Computed values

[BEEF-vdW] LaY2Fe4Ni5 (No. 5) (remark: doubtful: the average over energy may be far from the value at the Fermi level itself, and can even change the other way): density of states within about 0.4 eV of the Fermi level = 0.995 states/eV per atom